First-principles data

Formula, Symmetry, Method, Remark, Formation energy referenced to the C2/c phases of Ba2SnTe3 and Sr2SnTe3 [meV atom⁻¹]
Ba3SrSn2Te6, P1, Hartree-Fock, doubtful: it includes the strain energy of another functional's geometry, -15.99
BaSr3Sn2Te6, "P1, no. 1", Hartree-Fock, doubtful: it includes the strain energy of another functional's geometry, -1.510